First-principles data

According to r2SCAN with spin–orbit coupling, electron transport in α-lithium aluminate has a peak thermoelectric power factor per relaxation time at 300 K of 3.1 ×10¹⁰ W/(m K² s), a peak thermoelectric power factor per relaxation time at 600 K of 8.7 ×10¹⁰ W/(m K² s) and a peak thermoelectric power factor per relaxation time at 900 K of 16 ×10¹⁰ W/(m K² s).
According to r2SCAN with spin–orbit coupling, electrons in rock-salt LaP (Fm-3m) (remark: The undoped crystal's own electrons and holes change the coefficient by 10 μV/K or more up to 10¹⁹ per cm³ at 300 K, up to 10¹⁹ at 600 K and up to 10²⁰ at 900 K, and the second set's often at heavier doping and lower temperature too. Those values hang on the gap, and on giving electrons and holes the same relaxation time. r2SCAN usually makes a gap too narrow. HSE06 gives these bands a gap of 0.07 eV) has a maximum PF/τ at 900 K with a Seebeck coefficient of at least 100 μV/K in magnitude of 37 ×10¹⁰ W/(m K² s).